Simulation summary

Within B3LYP-D4/C-PCM with 12 explicit outer waters, aqueous [Ta(C6H5O)(OH)4(H2O)] (octahedral, singlet, ligand bound by 1 phenolic O; ligand, in any protonation state: phenolate) is found to have a mean bond length from Ta to the ligand's phenolic O of 1.965 Å, an average Ta–O(hydroxide) bond length of 1.967 angstrom, a mean tantalum–oxygen distance for inner-sphere water ligands of 2.247 angstrom, a number of hydrogen bonds accepted from the solute by outer-shell water molecules of 6 and a number of hydrogen bonds donated to the solute by outer-shell water molecules of 4.